| formula | symmetry | case | method | remark | formation energy [eV/atom] |
|---|---|---|---|---|---|
| AgCuIn2Se2S2 | No. 5 | (1+1) SL | AM05 | - | -0.39 |
| K2SnGeSb2 | P3m1 | 2 + 2 superlattice | DFT-PBEsol | - | -0.28 |
| B2CTe | - | two-dimensional (2D) nanosheet | DFT (r2SCAN) | doubtful: it includes the strain energy of another functional's geometry | 0.78 |
| TaNbAsP | No. 25 | (4+4) SL | DFT-PBEsol | - | -0.86 |